Calculated properties

r²SCAN run on (V_O + N) complex near the interface of a HfO2/SiO2 stack on a Si(001) substrate, a-SiO2, 0.1 Å from interface 1 = upper Si(001) surface in contact with SiO2 (remark: one site in one model; the same calculation in HSE06 missed its lab check) finished: 0/-1 CTL with respect to the VBM of Si = 0.23 eV
r²SCAN run on interface model 3 of SiO2 on Si(001), Si dangling bond (backed by three Si, a centre of the Pb family) with added S near the interface, at a depth of 0.9 Å in the Si from interface 1 (remark: one site in one model; one charge is only metastable; a lower structure may be missing; the passivant also bonds to other atoms; its rebonding leaves an atom further out short of a bond; the same calculation in HSE06 missed its lab check) finished: 0/-1 CTL with respect to the VBM of Si = 0.89 eV
HISS run on substitutional N on the Si site with added H near the Si3N4/Si(001) interface, at a depth of 4.3 Å in the Si from interface 1 (remark: one site in one model; a metastable level in HSE06; the same calculation in HSE06 missed its lab check) finished: +2/+1 CTL with respect to the VBM of Si = 0.54 eV